[HSE06] Ga4NbTiV4 (P4/m): heat of formation = -0.26 eV/atom
[PBEsol+D3(BJ)] BiSb2GaTe6 (Cm) (remark: doubtful: it includes the strain energy of another functional's geometry): heat of formation = -0.09 eV/atom
[r²SCAN] Sn2Si5 (C2/m): heat of formation = 0.11 eV/atom
[LAK] GaIn2Al3P4As2 (Cm) (remark: doubtful: it includes the strain energy of another functional's geometry): heat of formation = -0.57 eV/atom
[r²SCAN] AlGaFe6 (P4/mmm): heat of formation = -0.15 eV/atom
[MS-B86bl] Au3Sn2Sb (C2/c) (remark: doubtful: it includes the strain energy of another functional's geometry): heat of formation = -0.17 eV/atom
[r²SCAN] Ga3Fe13 (Amm2): heat of formation = -0.09 eV/atom
[r²SCAN-L] Ag2TiHf (P4mm) (remark: doubtful: it includes the strain energy of another functional's geometry): heat of formation = -0.03 eV/atom
[r²SCAN+D3(BJ)] TiZrHfS4Se2 (Cm): heat of formation = -1.66 eV/atom
[r²SCAN] Ti6O (Cmmm): heat of formation = -0.88 eV/atom
[PBEsol] Ru3CuNi2Pt2 (I4mm): heat of formation = 0.12 eV/atom
[r²SCAN] GaNi2Y (R-3m): heat of formation = -0.54 eV/atom
[r²SCAN] NbTi4N4 (I4/m): heat of formation = -1.72 eV/atom
[HSE06] Mn2NiAl3 (P4/mmm) (remark: doubtful: it includes the strain energy of another functional's geometry): heat of formation = -0.29 eV/atom
[HSE06] MgSc6Sn (P-6m2): heat of formation = -0.23 eV/atom
[HSE06] BiSc2O2 (I4/mmm) (remark: doubtful: it includes the strain energy of another functional's geometry): heat of formation = -2.72 eV/atom